First-principles data

ωB97M-V/C-PCM//B3LYP-D4 with no outer waters predicts that the ligand-exchange equilibrium [Ge(OH)₄] + C₄H₆O₆ ⇌ [Ge(C₄H₄O₆)(OH)₂(H₂O)] + H₂O in water (ligand, in any protonation state: L-tartrate) (remark: not checked against measurements, and ωB97M-V/SMD's mean absolute error on binding constants is 8.1 log units) has a log K value for the reaction at 25 °C of -1.5.
HSE06 on r2SCAN geometries predicts that InAs (F-43m) with Si on 3.7% of the As sites (6.6×10²⁰ cm⁻³) (periodic array of neutral dopants, at the undoped r2SCAN+rVV10 lattice, no spin-orbit coupling) (remark: this method missed its lab check) has a shift of the absorption onset to higher energy on adding as many holes to the rigid bands of the undoped host of 0.414 eV, an optical effective mass of the undoped host at the same hole concentration in the rigid-band approximation of 0.457 m₀ and an unscreened free-carrier plasma energy from rigid emptying of the undoped host's valence bands to the same hole concentration of 1.41 eV.